We ran r²SCAN+rVV10 on C8H16Br2S2Se (space group C2/c) and found that its electron mass (at 12° from the normal to the bc plane) is 0.53 m_e, its electron mass (along b) is 1.2 m_e and its electron mass (at 12° from c) is 25 m_e.
When CaMg$_{4}$Zn$_{2}$ (space group R-3m) is calculated with r²SCAN, the theoretical band gap is 0.0 eV.